formula & symmetry & case & functional & remark & result \\
\hline
Si–H bond cleavage in SiF3-H by NH2O⁻ in aqueous solution & - & plus 3 explicit H2O, etchant conc. 1 M, proceeding associatively & ωB97M-V/SMD//B3LYP-D4 & this method missed its lab check & Gibbs energy of the fourth transition state relative to the separated reactants (Si-H breaks and H transfer, 25 °C) -37.4 kJ/mol; relative Gibbs energy of the post-reaction complex (25 °C, separated reactants as zero) -156.3 kJ mol⁻¹ \\
InGaZnO4 with an amorphous structure & - & O atom (bonded to 1 In, 2 Ga and 1 Zn; 2.62 Å from the defect) at interstitial H (charge +1; as a hydroxyl; nearest metals Ga at 2.3 Å, In at 2.5 Å, Zn at 2.5 Å, In at 2.8 Å and In at 3.4 Å) & HSE06 on r2SCAN geometries & such values missed their lab check; a learned potential made the glass; includes a lasting rearrangement of the glass & ¹⁷O quadrupolar coupling constant C_Q -4.14 MHz \\
In-Ga-Zn oxide (amorphous, 1:4:1 metal atomic ratio) & - & O atom (neighbours Ga at 1.90 Å (which has 4 O), Ga at 1.92 Å (4 O), In at 2.08 Å (4 O); 2.44 Å from the defect) at an O vacancy (charge 0; the missing O was bonded to 3 Ga; nearest metals Ga at 1.4 Å, Ga at 1.7 Å, Ga at 2.0 Å, Ga at 3.3 Å and Ga at 3.7 Å), 1 eV smearing, energy calibration from the experimental ZnO peak position & LAK with a full core hole on r2SCAN geometries & such values missed their lab check; a learned potential made the glass; includes a lasting rearrangement of the glass & X-ray absorption onset E_onset at the O K edge (0.25 Mb criterion) 532.47 eV; E_centroid (O K-edge XAS, 528–548 eV) 538.38 eV; photon energy of the 1st of 4 absorption maxima at the oxygen K edge 533.7 eV; O K-edge XAS peak position (peak 2 of 4) 535.4 eV; O K-edge absorption peak energy (3rd of 4 peaks) 537.2 eV; O K-edge NEXAFS peak position (4th of 4) 544.4 eV \\
Ge(111):H (1 H per top Ge) & - & etch step (*Ge)Ge(OH)3 + H2O(g) + NH3(g) → *GeH + Ge(OH)4(g) + NH3(g) (H2O breaking the last Ge-Ge back bond, with NH3 as the proton's relay; once the site has reacted with 2 H2O), 1.25 nm² surface cell & transition-state theory on HSE06-D3(BJ)//r2SCAN+rVV10 with a ωB97M-V cluster correction & r2SCAN+rVV10 missed its lab check on barriers & log10 of the rate constant in s⁻¹ for reaction from the adsorbed state at 25 °C -7.5; log10 of the rate constant in s⁻¹ for reaction from the adsorbed state at 250 °C 0.6; log10 of the rate constant in s⁻¹ for reaction from the adsorbed state at 600 °C 4.8 \\
alpha-Al2O3 & - & substitutional Mg impurity at the Al site complexed with a substitutional Mg impurity at the Al site, charge 0, spin 1, about Ci symmetry, nucleus: O with 4 Al at 1.87 to 2.04 Å, 2.51 Å from the atom with the most spin, mean of 2 alike & HSE & the sign means little, as η is near 1 & ¹⁷O NQCC -0.94 MHz; EFG asymmetry (Vxx − Vyy)/Vzz 0.91 \\
N1 Ti1 & Fm-3m, cubic & (7 11 9) face, bulk-terminated steps on Ti-terminated (111) terraces, most stable edge termination in PBEsol at chemical potentials midway between the elemental limits, lowest-coordinated atom Ti (CN = 3), N excess of 1 per step period versus bulk plus terraces & r2SCAN+rVV10 on rescaled PBEsol geometries & not checked against measurements; a single point with large forces left, so relaxing it would change the energy; run without spin, though a magnetic state lies lower & specific surface energy (chemical potentials midway between the pure elements' limits) 3.99 J m⁻² \\
clean W(110) surface & - & surface W atom (bonded to 10 W, and to O of the adsorbate; 0.1 Å above the adsorbate-free surface's top heavy atom) beside intact adsorbed MeSO3H, at a coverage of 0.88/nm² & r2SCAN on r2SCAN+rVV10 geometries & at best metastable, as a reacted form is lower & W Bader charge (ground state) 0.28 e; net Bader charge of the core-ionized tungsten atom, core-hole charge included -0.28 e \\
Zr(CH3O)(CH3) on Al-terminated D0₂₃-ZrAl3(110) & - & - & r2SCAN+rVV10//rev-vdW-DF2 & the same calculation in rev-vdW-DF2 missed its lab check & formation energy taking Zr(s), CH4(g), H2O(g) and H2(g) as the reference states -0.70 eV \\
the reaction Ta(CH3O)(NH2)* → Ta(CH3OH)(NH)* on N-terminated ε-TaN(10-11) & - & - & rev-vdW-DF2 & this method missed its lab check & forward barrier Ea,fwd, referenced to the adsorbed reactant 1.70 eV \\
In-Ga-Zn oxide (amorphous, 1:3:6 metal atomic ratio) & - & O atom (bonded to 1 In and 3 Zn at 1.94 to 2.12 Å), quenched sample no. 5, free of defects & LAK on r2SCAN geometries & such values missed their lab check; a learned potential made the glass & ¹⁷O quadrupolar coupling constant C_Q -1.73 MHz \\
Hf1 O2 & Pca21, orthorhombic & O vacancy defect complexed with a substitutional Al impurity at the Hf site, charge 0, spin 1/2, on the O site with 4 Hf at a mean 2.18 Å, about C1 symmetry, nucleus: Hf with 6 O at 2.03 to 2.25 Å, 3.42 Å from the atom with the most spin & HSE & the electron may be partly the host's own & net spin within the atom's Voronoi cell 0.144 electrons; s contribution to the site's PAW-sphere spin magnetisation 0.001 electrons; atomic p spin population ρp (PAW sphere) 0.004 electrons; d contribution to the site's PAW-sphere spin magnetisation 0.068 electrons \\
In-Ga-Zn oxide (amorphous, 2:1:2 metal atomic ratio) & - & Ga atom (bonded to 4 O; to 5 O without the defect; 2.14 Å from the defect) at an O vacancy (charge 0; the missing O was bonded to 2 In and 1 Ga; nearest metals In at 1.5 Å, In at 2.0 Å, Ga at 2.1 Å, Ga at 3.2 Å and Zn at 3.4 Å) & HSE06 on r2SCAN geometries & such values missed their lab check; a learned potential made the glass & ⁷¹Ga NMR quadrupolar coupling parameter C_Q 19.6 MHz \\
interstitial O near the SiO2/4H-SiC interfaces on both polar faces & - & 4H-SiC (0001) Si-face/SiO2, interface 1, 0.3 Å into the 4H-SiC, charge 0 bonded to 1 C and 1 Si, charge -2 bonded to 4 Si & HISS & one site in one model; its depth differs with its charge; the same calculation in HSE06 missed its lab check & Hubbard U of the defect level, U_eff, with q = -1 as the middle charge state -5.51 eV \\
H2O attack and B-N bond breaking in B(NH2)(OH)-NHB(NH2)2 (cluster representing boron nitride), in water & - & associative route in pure H₂O, 3 explicit waters in addition to the reactants & LC-ωPBE-D3(BJ)/SMD//B3LYP-D4 & this method missed its lab check & ΔG_IM4 relative to the sum of the isolated reactants (adduct, T = 25 °C) 21.6 kJ mol⁻¹; Gibbs energy change from the separated reactants to the fifth transition state (B–N bond rupture) at 25 °C 41.1 kJ mol⁻¹; relative Gibbs energy of the post-reaction complex (25 °C, separated reactants as zero) -5.5 kJ mol⁻¹ \\
amorphous In-Zn-O with In:Zn = 5:1 & - & O atom (neighbours In at 2.15 Å (which has 5 O), In at 2.17 Å (6 O), In at 2.18 Å (5 O), Zn at 2.24 Å (5 O)), no defects, quench #1, broadening = 1 eV, energy calibrated to expt. ZnO peak & r2SCAN with a full core hole & not checked against measurements; a learned potential made the glass & O K-edge XAS peak cross-section (1st of 3 peaks) 0.95 Mb; O K-edge XAS peak cross-section (peak 2 of 3) 0.84 Mb; oxygen K-edge X-ray absorption cross section at peak 3 of 3 0.60 Mb \\
ordered Hf0.5Zr0.5O2 & Cmmm, orthorhombic & substitutional As impurity at the O site, Wyckoff site 4g with 1 Hf and 2 Zr neighbors at an average distance of 2.10 Å, under the growth conditions most favorable to the defect, Δμ_As = 0 eV and Δμ_O = -4.18 eV relative to the elemental phases & r2SCAN with HSE06 band edges & the host itself is unstable; the chemical potentials are unsure; an unsure finite-size correction; not checked against measurements & formation energy at the VBM for charge state +6 -9.54 eV \\